{"compound": "Al3Ga2P4Sb", "space_group": "Cm", "method": "MS2", "remark": "doubtful: it includes the strain energy of another functional's geometry", "E_mix (ref. Ga5P4Sb and Al5P4Sb, both Imm2) [meV atom⁻¹]": 9.432}